Calculations on MoP₈S₁₆Se₇Zn₈ (space group Cm, #8) (start: HSE06) with G0W0@HSE06 (with r²SCAN's spin-orbit coupling added) yield a least direct gap by G0W0 from HSE06 with spin-orbit coupling of 1.61 eV and an excess of the least direct gap over the band gap by G0W0 from HSE06 with spin-orbit coupling of 0.17 eV.
With r²SCAN+rVV10, we obtain for BiCrO₃ (space group C2/c, #15) a bulk modulus of 151 GPa.
Calculations on Cu₂Rh₃ (space group R-3m, #166) with r²SCAN yield a density of 11.12 g/cm³, an energy above competing phases of 53 meV/atom, a cohesive energy of 4.77 eV/atom and a states at Fermi level of 1.13 per eV per atom.
Calculations on Hg₃In₂S₃Se₃ (space group R3, #146) with r²SCAN+rVV10 yield a net moment of 0.00 μB per atom.
With r²SCAN with independent particles and HSE06's gap, where absorption reaches 1 per μm, we obtain for defect chalcopyrite Ga₂MnS₄ (gap: HSE06, wavelength: 589, thickness: 500) a photon energy at which absorption reaches 1 per μm of 3.57 eV.
Calculations on AgAlP₂S₆ (space group C2, #5) with r²SCAN+D4 yield a bulk modulus of 35 GPa.
Calculations on SiZr₂ (space group I4/mcm, #140) with the RPA on formation and cohesion (on r²SCAN's orbitals) (remark: from hcp Zr) yield a formation energy by the RPA of -0.80 eV per atom. As measured, SiZr2 (I4/mcm) has a formation enthalpy of -210 kJ/mol (298 K).
With r²SCAN, we obtain for Ni₅O₁₆P₄ (space group P-1, #2) a net moment of 0.32 μB per atom.
Calculations on CaN₃W (space group C2/m, #12) with DD-RSH-CAM with spin-orbit coupling yield a calculated excess of the least direct gap over the band gap by DD-RSH-CAM of 0.03 eV.
Calculations on BeNi₃Ti₂ (space group P6₃/mmc, #194) with r²SCAN yield a shear modulus of 89 GPa and a Young's modulus of 229 GPa.
With an optimally tuned hybrid with spin-orbit coupling, we obtain for BiCaLaO₆Sr (space group Pc, #7) a calculated band gap of 4.52 eV.
Calculations on Ge₃Mg₂O₈ (space group R-3m, #166) with r²SCAN yield a bulk modulus of 149 GPa.
Calculations on a dilute solid solution of palladium in Ag₄₀Au₁₅Pd (space group P1, #1) with r²SCAN (remark: with the Pd on Ag) yield a heat of solution of the dopant of -0.27 eV, a heat of solution of the dopant at saturation of 0.04 eV, a change of volume by one atom of the dopant of -2.8 Å³ and a binding energy of the dopant with a vacancy of -0.05 eV.
Calculations on CuO₇Se₂V (space group P2₁/c, #14) with r²SCAN+U+rVV10 yield a barrier to sliding of 10.94 meV/Å² and a barrier to sliding, at the harder gap if there are two of 10.94 meV/Å².
With r²SCAN, we obtain for the Mg interstitial (Mgᵢ) in Al₃N₄Sc (space group Cm, #8) a voltage for one added Mg atom of -2.59 V, a volume that one added Mg atom takes up of 18.9 Å³ and a change of the cell's net moment with one Mg atom added of 0.00 μB.
With GGA-PBEsol, we obtain for a neutral vacancy on the Ga sublattice (v_Ga) in C₃GaV₄ (space group P6₃/mmc, #194) (in the gallium-rich limit) a defect formation energy of 2.17 eV.
Calculations on the O interstitial (Oᵢ) in MgS₃Zn₂ (space group Cmc2₁, #36) with r²SCAN, against HSE06's band edges yield a defect's donor level, below the conduction-band bottom of 3.56 eV, a defect's acceptor level, above the valence-band top of 2.53 eV and a defect's deepest level, from the nearer band edge of 1.30 eV.
With r²SCAN+DMFT at 600 K with a fixed double counting, paramagnetic, we obtain for Co₃Pt₅ (space group Cmmm, #65) (double counting: fixed, kelvin: 600) a paramagnet's gap by DMFT of 0.0 eV.
Calculations on the (131) surface of CaAg2Bi2 (space group Cmcm) with r²SCAN (remark: perhaps lowered by a distortion) yield a surface energy of 0.52 J/m².
Calculations on AgHf₅Sn₃ (space group P6₃/mcm, #193) with r²SCAN, harmonic yield a lowest optical phonon at Γ (negative if imaginary) by r2SCAN of 33 cm⁻¹, a highest phonon at Γ without the LO shift by r2SCAN of 194 cm⁻¹, a lowest phonon among the waves that double the cell (negative if imaginary) by r2SCAN of 8 cm⁻¹ and a top of the phonon spectrum by r2SCAN of 194 cm⁻¹.
Calculations on Ba₂OTe (space group P4/nmm, #129) with r²SCAN+rVV10 yield a shear modulus of 18 GPa and a Young's modulus of 47 GPa.
With r²SCAN+rVV10, we obtain for Zn2Ta2O7 (space group C2/m) a density of 6.88 g/cm³, an energy above competing phases of 124 meV/atom and a cohesive energy of 6.14 eV/atom.
Calculations on La₃O₁₀Os₂ (space group C2/m, #12) with r²SCAN yield a largest atomic moment of 0.67 μB, a magnetisation of 0.00 T and a lead of parallel spins over the best other order of -3 meV per magnetic atom.
Calculations on Cs₂P₂Si (space group Ibam, #72) with r²SCAN yield a density of 3.53 g/cm³, an energy above competing phases of -119 meV/atom and a cohesive energy of 3.18 eV/atom.